Simulation summary

At the r²SCAN level, Ru on Cu sites at the (211) twin boundary in θ-CuAl2 (substituting for Cu 3.1 Å from the boundary plane, one solute atom per 0.74 nm²) (remark: not checked against measurements) shows an E_seg vs. substitutional solute in bulk CuAl2 (E_seg < 0: segregation favored) of -0.36 eV.